Computed values

Rb2AsOF5 [I4mm] was studied in LDA, where its formation energy from the elements equals -2.5 eV/atom.